Simulation summary

Rb4CuAu3O8 (Cm, No. 8)
functional: hybrid DFT (HSE06)
remark: doubtful: two programs disagree under PBEsol
calculated energy gap: 2.5 eV

Mg2Zn2S3Se (R3m, No. 160), Al_Zn (next to 4 S), 1 in every 8 substituted
functional: hybrid DFT (HSE06)
remark: doubtful: it includes the strain energy of another functional's geometry
substitution energy E_sub: 1.3 eV

NaLuSeS (P2/m, No. 10)
functional: DFT (r2SCAN)
atomic volume: 23 Å3/atom

Nb2MoVS8 (Pmm2, No. 25), neutral v_S (next to 1 Mo and 2 Nb), periodic cell with 24 atoms
functional: DFT (r2SCAN)
density of states within about 0.4 eV of the Fermi energy: 0.336 states/eV per atom
spin polarisation near the Fermi level: -27.64 %
net spin magnetic moment per cell: 4.842 μB
max. atomic spin moment ms: 1.223 μB

Tl2ZrS3 (P21/m, No. 11), neutral V_S (3-fold site), vs. pure elements, 24 atoms/cell
functional: rVV10
formation energy E_f: 3.6 eV

Hg4PoTe3 (Pm-3m, No. 221)
functional: DFT-PBEsol
atomic volume: 28 Å3/atom

CdI2-type silicon(IV) sulfide (P-3m1, No. 164), Re_Si, 1 in every 24 substituted
functional: mBEEF
net spin magnetic moment per cell: 3.002 μB
max. atomic spin moment ms: 2.198 μB

Au5Ag4In3 (Cm, No. 8), neutral V_In (next to 3 Ag, 3 Au and 6 In), vs. pure elements, 36 atoms/cell
functional: hybrid DFT (HSE06)
remark: doubtful: it includes the strain energy of another functional's geometry
formation energy E_f: 0.6 eV